Crystal; System; Method; Remark; Equilibrium trap charge state with E_F at E_v of a-HfO2 [e]; q at E_F = E_CBM of amorphous HfO2 [e]
C on Hf's site near the interface of amorphous HfO2 on amorphous SiO2; 0.1 Å into the amorphous SiO2 from interface 2, at a site bonded to 7 O; DFT (r2SCAN); "one site in one model; shallow levels aren't counted; includes a wider rearrangement of the stack; its depth differs with its charge"; 2; -4